First-principles data

* F5KNaNi (C2/m): PBE+U net moment 0.00 μB per atom
* ordered Sc0.5In0.5N (Pm): DFT (PBEsol) volume 11.8 Å³ per atom
* GeSi3Ti2V2 (Pm), uniaxial ε_[100] = +2.4%, ε⊥ = 0: DFT (PBE) calculated band gap 0.00 eV
* GaSc (Pm-3m): CHGNet 0.3.0 (machine-learned potential) elastic constant C11 68.90 GPa, elastic constant C12 70.09 GPa, elastic constant C44 9.52 GPa
* Bi2GeI2Sb2 (R-3m): vdW-DF-cx (remark: doubtful: the gap is so narrow that the bands may be inverted) mean electron mass 0.06 electron masses
* SrZrPt2Bi2 (R3m), +0.75% biaxial strain in the (0001) plane: DFT (PBEsol) strain normal to the (0001) plane -0.891 %
* CNVW (Pmn21): DFT (PBE) density of states within about 0.2 eV of the Fermi level 0.142 states/eV per atom
* face-centered cubic palladium: r2SCAN meta-GGA density of states within about 0.2 eV of the Fermi level 2.112 states/eV per atom, mean Fermi velocity 2.850 10⁵ m/s, Drude plasma energy (mean over directions) 7.109 eV, resistivity times mean free path, ρλ (mean over directions) 4.583 10⁻¹⁶ Ω m² [measured: plasma energy = 5.67 eV (from infrared Drude fit, optical)]
* cubic diamond (carbon): DFT-LDA shear modulus (Hill average) 528.3 GPa, Young's modulus (Hill average) 1138 GPa, elastic constant C11 1058 GPa, elastic constant C12 144.0 GPa, elastic constant C44 581.9 GPa [measured: shear modulus = 540 GPa (diamond), Young's modulus = 1000 GPa (diamond, type IIa), C11 = 1076 GPa (diamond, single crystal, 298 K, adiabatic), C12 = 125 GPa (cubic, single crystal), C44 = 578 GPa (diamond, single crystal, 298 K, adiabatic)]
* S2Se2SnV (P3m1): rev-vdW-DF2 volume 21.8 Å³ per atom
* BN, sheet: HSE06 hybrid DFT electron affinity 0.95 eV
* scandium nitride (P63/mmc), [0001]–[1-100] shear strain: +2.25%: DFT (PBEsol) calculated smallest direct gap 1.021 eV [measured: unstrained ScN (rock-salt, Fm-3m): smallest direct gap = 2.1 eV]
* Al2NP (P3m1), (10-10)-plane biaxial strain: -2.25%: r2SCAN meta-GGA calculated band gap 0.00 eV
* Br2MoP2W (P-6m2): DFT-LDA density of states within about 0.2 eV of the Fermi level 0.900 states/eV per atom
* 2H-SiC (P63mc), +2.4% biaxial strain in the (10-10) plane: RPBE lowest optical phonon at the zone centre (negative if imaginary) 253.3 cm⁻¹
* N3NbTi2 (Pmmm), [001]–[010] shear strain: +2.25%: rSCAN density of states within about 0.4 eV of the Fermi level 0.431 states/eV per atom